Simulation summary

With PET-MAD-S 1.6 (machine-learned potential), we obtain for ordered SrHf$_{0.5}$Ti$_{0.5}$O$_{3}$ in P4/mmm an average volume per atom of 12.9 A^3/atom.

With MACE-MPA-0+D3(BJ) (machine-learned potential), we obtain for B3N2P in Cm (-1.2% uniaxial strain along [010]) (remark: doubtful: it relaxed to a cell whose proportions differ from the given one's by over 8%) an average volume per atom of 7.5 A^3/atom.